Calculations on Ti-doped polar orthorhombic HfO2 (Pca2₁) with Ti on 18.8% of cation sites (zero pressure, single Hf26Ti6O64 SQS realization, lowest switching path found with all atoms free to move independently, 32 f.u.) with r2SCAN+rVV10 (remark: the saddle is unconfirmed) yield a volume per cation site (at the transition state) of 34.07 Å³ and a theoretical band gap (at the transition state) of 3.6 eV.

With r2SCAN+rVV10, we obtain for the reaction SiCl2(g) → SiCl2* (addition to dangling bonds; the Si atom bridges the two sites) at two bonded surface atoms (bare Si and bare C) on 4H-SiC(11-20) with all other sites capped by H (1.07 nm² surface cell) (remark: this method missed its lab check on barriers; no saddle was found) an activation barrier (from the start of the path) of 0.00 eV.

Calculations on a free-standing 1.17 nm diameter [100] nanowire of RuAl (ruthenium aluminide) [Pm-3m, no. 221] (24 atoms per unit cell, composition Al12Ru12) with PBEsol on rescaled r2SCAN geometries (remark: functionals differ widely on its moments) yield a density of states at the Fermi level of 1.17 states/(eV atom).

Calculations on a neutral Sc atom interacting with a neutral Ga atom in vacuum (lowest electronic state obtained, classical binary collision, repulsive part of the potential only, energy in the centre-of-mass frame) with scalar-relativistic PBE0 (remark: not checked against measurements) yield a momentum-transfer cross section (at 100 eV) of 3.65 Å², a momentum-transfer cross section (at 300 eV) of 2.13 Å², a momentum-transfer cross section (at 1000 eV) of 1.07 Å² and a momentum-transfer cross section (at 3000 eV) of 0.544 Å².

Calculations on an O atom (bonded to 2 In and 2 Zn; 2.42 Å from the defect) at interstitial H (charge -1; as a hydroxyl; nearest metals Zn at 2.3 Å, Zn at 2.4 Å, Zn at 2.8 Å, Zn at 2.8 Å and In at 2.8 Å) in amorphous In-Ga-Zn-O (In:Ga:Zn = 5:1:6) with LAK on r2SCAN geometries (remark: such values missed their lab check; a learned potential made the glass; it may ionize in a larger cell; metals trap two of the electrons, and in HSE06 such forms are almost never as stable as charge +1; includes a lasting rearrangement of the glass) yield a quadrupole coupling C_Q of ¹⁷O of -1.79 MHz.

With r2SCAN+rVV10//rev-vdW-DF2, we obtain for CHCC* → CH* + C2* on O-precovered, Si-terminated CoSi2(111) (8.1 O/nm²) (surface cell area 1.12 nm²) (remark: the same calculation in rev-vdW-DF2 missed its lab check on clean surfaces' barriers; the surface itself rearranges; the layer rearranges into a lower form than its reference; an adsorbed state may be short-lived; the layer has a lower arrangement that the search missed; the barrier may be too high, as the path starts above the reactants' lowest state; counts from the reactant's rearranged layer; the top may be too high, as its layer is in a higher form than the reactant's; the search may have missed a lower arrangement of the layer; may include a further rebuilding of the surface) an activation barrier from the adsorbed reactant of 2.13 eV and a reverse activation barrier from the separately adsorbed products of 0.46 eV.

Calculations on Sn on Al's site in AlSb [F-43m] (charge +1, no free-carrier scattering, 1e20 defects/cm³) with PBEsol (partly with r2SCAN force constants) + T-matrix and Boltzmann transport (remark: the same calculation in r2SCAN missed its lab check on dopants that give free carriers; the defect's scattering is probably a little low) yield a mean phonon-defect scattering rate (0.5 THz) of 0.059 ns⁻¹, a mean phonon-defect scattering rate (1 THz) of 2.2 ns⁻¹, a mean phonon-defect scattering rate (1.5 THz) of 49 ns⁻¹, a mean phonon-defect scattering rate (2 THz) of 31 ns⁻¹ and a mean phonon-defect scattering rate (3 THz) of 7.6 ns⁻¹.

Calculations on CH3C(CH2)(CH3)NH2(a) → CH3C(CH)(CH3)NH2(a) + H(a) on the Ru(0001) facet with optB88-vdW//rev-vdW-DF2 (remark: not checked against measurements) yield a reaction energy (each species adsorbed separately) of -0.25 eV.